When dissociation of adsorbed H₂ into 2 adsorbed H atoms on Ir(211) is calculated with r2SCAN+rVV10//rev-vdW-DF2 (remark: not checked against measurements), the ΔEr (each adsorbed species calculated separately) is -1.76 eV. When the reaction Cl* + H* → HCl (ligand's removal by adsorbed hydrogen; following HCl → Cl* + H*) on clean Rh(111) (0.99 nm² cell) is calculated with RPBE//r2SCAN+rVV10 (remark: not checked against measurements; its electronic state is in doubt; r2SCAN+rVV10's magnetism here may be an artefact), the activation barrier is 1.27 eV, the reverse barrier relative to an intermediate state is 0.01 eV and the energetic span δE, max(Ej − Ei) with state j after state i, desorption included is 1.27 eV. We ran LC-ωPBE-D3(BJ)/SMD//B3LYP-D4 on the aqueous cleavage of the Si-O bond of Si(CH2NH2)(OH)2-OSiH3 (a cluster model of a low-k film or a silane's monolayer) by water (helped by H3PO4) (3 further explicit waters, etchant at 1 mol/L, an alternative to the lowest path found, associative path) (remark: this method missed its lab check) and found that its activation free energy at 25 °C (largest rise from the reactants or any earlier minimum) is 56.3 kJ mol⁻¹. When the Σ5 (210) twin boundary in B20 CoSi is calculated with r2SCAN + Landauer transport (remark: this method missed its lab check on pure metals' clean boundaries; sensitive to the cell, as the crystal has few channels; may not be converged), the RA_↑ is 86.3 fΩ m² and the spin-down resistance-area product is 117 fΩ m². We ran RPBE//r2SCAN+rVV10 on the reaction GeH4(g) → GeH3* + H* (dissociative adsorption) at the two atoms of one dimer (bare Ge and bare Ge) on H-terminated Si(001)-(2×1) except at the reaction site (2.36 nm² cell) (remark: r2SCAN+rVV10 missed its lab check on barriers) and found that its ΔE‡ (from the adsorbed state) is 0.63 eV, its ΔETS with reactants at infinite separation as reference is 0.68 eV, its reverse barrier is 1.93 eV and its energetic span of the reaction path (largest rise from any state to a later one) is 0.68 eV. We ran HSE06 hybrid DFT on F on C's site next to N on C's site in 4H-SiC (P63mc) (in its lowest form at each charge) (remark: the pair may not be bound; not checked against measurements) and found that its lowest of the three principal elastic dipole components, charge +2, Fermi level pinned to the VBM (positive = lattice dilation) is -7.6 eV, its intermediate principal component of the defect elastic dipole in charge state +2, Fermi energy at the valence-band maximum, positive for a defect that expands the host is -0.7 eV and its most positive principal value of the elastic dipole tensor for charge state +2, Fermi level pinned at the VBM (positive for an expansive defect) is 15.2 eV. When the reaction H2O* + O* → 2 OH* on Si-terminated CoSi2(111) is calculated with harmonic transition-state theory on rev-vdW-DF2 (remark: this method missed its lab check on barriers; a lower minimum than the products' lies just after the saddle; no saddle, as the path falls straight to the products), the common logarithm of the rate constant of the back reaction in s⁻¹ per site, at 300 °C and unit coverages is 4.0. We ran RPBE//rev-vdW-DF2 on the reaction Ta(N(CH3)2)3(NH3)* → Ta(N(CH3)2)3(NH2)* + H* on N-terminated ε-TaN(10-11) and found that its forward barrier Ea,fwd, referenced to the adsorbed reactant is 0.49 eV. When the reaction Si-N + H2O → Si-OH + H-N of one molecule with one Si-N bond in amorphous Si4O5N2 (at one 1.73 Å bond picked as typical, with the attacked Si bonded to 2 O and 2 N, and the leaving N to 3 Si at angles of 131° and 131° to the bond) is calculated with r2SCAN+rVV10 (remark: a learned potential made the glass), the ΔZPE of the pre-reaction complex (vs. free molecule + bare glass) is 0.10 eV. We ran HSE06 hybrid DFT on Au₂Ga (Cmc2₁) (r2SCAN structure, axes a < c < b) and found that its areal ballistic conductance for transport normal to the (111) plane is 0.307 ×10¹⁵ S/m². We ran ωB97X-D3(BJ) on gaseous HfCp(NH2)3⁺ (doublet, cation of: triamido(cyclopentadienyl)hafnium) and found that its minimum Hirshfeld fragment spin population ρs among the NH₂ ligands is 0.01 and its maximum spin population on an individual amido ligand from Hirshfeld analysis is 0.51. When the reaction Pd(OH)(g) → Pd(g) + OH(g) is calculated with PBE0-D3(BJ)//ωB97X-D3(BJ) (remark: not checked against measurements), the BDE(0 K) is 2.30 eV. When interstitial O₂ in amorphous In-Zn-O (In:Zn = 1:3) (mean over sites beside voids) is calculated with HSE06 hybrid DFT (remark: a learned potential made the glass; not checked against measurements, and a related check on crystals missed), the (0/-2) level's depth below the conduction band minimum is 0.53 eV, the (0/-1) level's depth below the conduction band minimum is 0.75 eV and the (-1/-2) level's depth below the conduction band minimum is 0.30 eV. When a Na dopant on a Ga site (Na_Ga) in GaN (charge -1, spin 1/2, about Cs symmetry, nucleus: Ga with 4 N at 1.94 to 1.96 Å, 3.44 Å from the atom with the most spin, mean of 2 alike) is calculated with PBEsol on HSE06 geometries (remark: the isotropic part lacks core polarization), the isotropic hyperfine parameter a(⁶⁹Ga) is -6.72 MHz and the axial hyperfine coupling constant b of ⁶⁹Ga (with A∥ = a + 2b) is 0.28 MHz. We ran r2SCAN+rVV10 on one N2 molecule in Si₃₆N₂₂C₂₈H₅₄ model of a-SiCN:H at 39 at% H (at one cell's bottleneck, centred 2.04 Å from the nearest atom of the undisturbed glass, closest contact N to H 2.09 Å, at the transition state) (remark: the glass is a bond-switching model; the top is approximate, as no saddle converged) and found that its sum of the net Bader charges of the molecule's atoms is -0.05 e, its bond distance within the molecule is 1.113 Å, its largest atomic displacement u_max (glass atoms only) is 0.55 Å and its strain energy of the glass network is 0.19 eV. We ran RPBE//PBE0-D3(BJ) on the gas-phase reaction CH3C(CH2)CCH → CH2CCCH + CH3 and found that its enthalpy change for the reaction at 298 K is 321.4 kJ mol⁻¹. When the reaction O-H* + Ru(tmm)(CO)3 → O-Ru(CO)3(tmm·H)* (Ru(tmm)(CO)3 = tricarbonyl(trimethylenemethane)ruthenium) on amorphous SiO₂ with 4.1×10¹⁴ OH/cm² (1.45 nm² cell) is calculated with ωB97M-V//r2SCAN+rVV10 (remark: not checked against measurements; one patch of a glass that a learned potential made; the reference surface relaxed to a lower form; the slab has a lower form), the reaction energy from the separated reactants to the adsorbed products is -1.21 eV. We ran RPBE on r2SCAN+rVV10 geometries on one Sn atom on free-standing monolayer h-BN with a 21.8° tilt boundary of pentagons and heptagons, with B-B bonds (remark: the same calculation in r2SCAN+rVV10 missed its lab check) and found that its −ΔE_ads at the most stable site, relative to the free atom is 0.38 eV, its ΔETS for atom permeation, referenced to the gas-phase atom is 5.02 eV, its ΔE at the most stable site, relative to an adatom on the defect-free sheet is -0.34 eV and its energy of the penetration transition state referenced to the adatom on the pristine sheet is 5.06 eV. We ran transition-state theory on rev-vdW-DF2//r2SCAN+rVV10 on the reaction N-H* + AlMe3 → N-AlMe2* + CH4 (AlMe3 = trimethylaluminium) on a-Si₃N₄ with an areal density of 4.3 per nm² for NH₂ and 4.3 per nm² for NH (1.16 nm² cell, gas at 10 Pa) (remark: this method missed its lab check on sticking probabilities; its edge-sharing tetrahedra may be unusually reactive; one patch of a glass that a learned potential made; the slab has a lower form) and found that its kB T² d ln k/dT for the reaction from the adsorbed state at 250 °C is 0.85 eV, its log10(k/s⁻¹) from the adsorbed state at 250 °C is 4.3, its common logarithm of the rate coefficient for the reverse process (per second) at 250 °C is 2.0 and its log10 of the reactive sticking coefficient at 250 °C is -1.6. We ran HISS on an O dangling bond (backed by one Ge) near the interface of GeO2 on Ge(001) (5.0 Å into the amorphous GeO2 from interface 2, total charge 0, reaction: O-H + H′2 → O-H′ + HH′) (remark: one path at one site in one model; not checked against measurements) and found that its reactant-state energy measured from the neutral passivated site and a gas-phase H₂ molecule at infinite separation is -0.02 eV, its saddle-point energy measured from the neutral passivated site and a gas-phase H₂ molecule at infinite separation is 3.02 eV and its E_final − [E(isolated neutral passivated site) + E(H₂, gas)] is -0.02 eV. We ran transition-state theory on optB88-vdW//r2SCAN+rVV10 on the reaction C6H9* + H2O → hexyne + OH* at a full inhibitor layer of 3-hexyne (bound by hexyne → C6H9* + ½ H2; 3.3 per nm²) on clean Mo(110) (1.54 nm² cell, gas at 10 Pa) (remark: r2SCAN+rVV10 missed its lab check on layers' densities and losses; the loss may only thin the layer) and found that its log10(net TOF / s⁻¹) at 150 °C, without competing reactions is -3.4, its log10(net TOF / s⁻¹) at 250 °C, without competing reactions is -1.2, its log10(net TOF / s⁻¹) at 350 °C, without competing reactions is 0.2 and its log10(net TOF / s⁻¹) at 450 °C, without competing reactions is 0.9. We ran HSE06 hybrid DFT on polar orthorhombic (Pca21) HfO2 with Te on 6.25% of the cation sites (stress-free, one quasi-random Hf30Te2O64 cell) (remark: not checked against measurements) and found that its Hill average of the bulk modulus, KH is 208 GPa and its isotropic aggregate shear modulus, (GV + GR)/2 is 113 GPa. When the complex formed by a Si dopant on a Ga site and a vacancy on the Zn sublattice (Si_Ga–V_Zn) in InGaZnO₄ (P2/m) (Ga and Zn ordered in rows, charge -1, C1 symmetry, local vibrational mode: the 4th highest of 4) is calculated with r2SCAN meta-GGA, the modal KE fraction (O neighbour, 1.67 Å from defect Si) is 0.40, the fraction of the mode's kinetic energy localized on the defect's Si atom is 0.29, the modal KE fraction (O neighbour, 1.68 Å from defect Si) is 0.13, the modal KE fraction (O neighbour, 1.62 Å from defect Si) is 0.05 and the modal KE fraction (O neighbour, 1.65 Å from defect Si) is 0.05. When tricarbonyl(cycloheptatriene)molybdenum adsorbed on a full inhibitor layer of bis(dimethylamino)dimethylsilane (bound by SiMe2(NMe2)2 + H* → SiC4H12N* + C2H7N; 1.8 per nm²) on amorphous Al₂O₃ with 7.2×10¹⁴ OH/cm² (1.11 nm² cell) is calculated with transition-state theory on HSE06-D3(BJ)//r2SCAN+rVV10 (remark: not checked against measurements; one patch of a glass that a learned potential made; the slab has a lower form; with estimated vibrations), the activation energy of non-dissociative desorption at 250 °C (Arrhenius) is 0.60 eV, the base-10 logarithm of the rate constant for desorption of the intact molecule in s⁻¹ at 150 °C is 10.7, the base-10 logarithm of the rate constant for desorption of the intact molecule in s⁻¹ at 250 °C is 12.1 and the base-10 logarithm of the rate constant for desorption of the intact molecule in s⁻¹ at 350 °C is 13.1. We ran r2SCAN on r2SCAN+rVV10 geometries on a surface Al atom (bonded to 8 Al, and to O of the adsorbate; 0.1 Å above the adsorbate-free surface's top heavy atom; one of 2 alike) beside reacted MoO2Cl2 (split into ClMo (on Al), 2 × O (on Al) and Cl (on Al)) on clean Al(111) (coverage 0.91 per nm²) (remark: other products may be lower) and found that its ground-state QTAIM charge of Al is 0.69 e and its Bader atomic charge q(Al) in the core-hole final state, hole charge counted is -0.46 e. When the aqueous cleavage of the Si-O bond of Si(CH2CH2CF3)(OH)2-OSiH3 (a cluster model of a low-k film or a silane's monolayer) by F⁻ (3 further explicit waters, etchant at 1 mol/L, associative path) is calculated with ωB97M-V/C-PCM//B3LYP-D4 (remark: this method missed its lab check; the change with temperature is unreliable), the log10 k (Eyring, per bond, k in s⁻¹, 80 °C, 1 M etchant) is 2.1. When an O atom (bonded to 2 In, 1 Ga and 1 Zn; 3.58 Å from the defect) at interstitial H (charge -1; as H on metal; nearest metals Ga at 1.7 Å, In at 1.9 Å, In at 3.0 Å, Ga at 3.0 Å and In at 3.2 Å) in a-In–Ga–Zn–O with cation ratio In:Ga:Zn = 2:1:2 is calculated with r2SCAN meta-GGA (remark: such values missed their lab check; a learned potential made the glass; usually not the lowest form at this charge), the C_Q(¹⁷O) is -2.00 MHz and the electric-field-gradient (EFG) asymmetry η is 0.24. We ran RPBE//rev-vdW-DF2 on C₂H₄(ads) on TiSi₂(021) (C49 structure, Si termination, a < c < b) (remark: the same calculation in rev-vdW-DF2 missed its lab check on binding energies) and found that its G_ads (harmonic), 10 Pa, 200 °C is 0.72 eV, its G_ads (harmonic), 10 Pa, 300 °C is 0.98 eV and its G_ads (harmonic), 10 Pa, 400 °C is 1.23 eV. We ran r2SCAN ΔSCF on a Zn atom (neighbours O at 1.84, 1.88 and 1.90 Å; nearest metal Zn at 3.02 Å; 2.11 Å from the defect) at an O vacancy (charge +2; the missing O was bonded to 2 Ga and 1 Zn; nearest metals Zn at 2.1 Å, Ga at 2.7 Å, Ga at 2.9 Å, Ga at 3.3 Å and Ga at 3.3 Å) in a-In–Ga–Zn–O with cation ratio In:Ga:Zn = 1:2:1 (remark: not checked against measurements; a learned potential made the glass; includes a lasting rearrangement of the glass; without the cell's charged background, about 0.2 eV higher per unit of positive charge) and found that its Zn 2p core-level binding energy shift relative to the Zn average in the defect-free film is 0.44 eV. When GaAs (space group F-43m) doped with 6.9×10²⁰ cm⁻³ Be occupying 3.12% of the Ga sublattice (periodic array of neutral dopants, at the undoped r2SCAN lattice, no spin-orbit coupling) is calculated with HSE06 on r2SCAN geometries (remark: this method missed its lab check), the calculated bandgap shift upon doping, measured between the host-like band edges is 0.002 eV. We ran RPBE//r2SCAN+rVV10 on the removal of one surface atom as SiH2(g) on H-terminated Si(100)-(2×1), one H per dimer atom, with 0.8 HCl per nm² adsorbed (1.18 nm² cell) (remark: not checked against measurements; a rebuilt layer, which a real surface needn't reach; an upper bound) and found that its E_removal (easiest site found, any ligands from the surface) is 3.82 eV. When the gas-phase reaction S(OEt)2 → S(OH)(OEt) + C2H4 is calculated with ωB97M-V (remark: not checked against measurements), the HTS − H_reactants at 298 K, single step is 245.3 kJ mol⁻¹, the ΔG‡ (298 K, 1 bar), one step is 243 kJ mol⁻¹, the ΔG‡ (500 K, 1 bar), one step is 241 kJ mol⁻¹, the ΔG‡ (700 K, 1 bar), one step is 238 kJ mol⁻¹ and the one-step entropy change on activation at 298 K and 1 bar is 9 J/(mol K).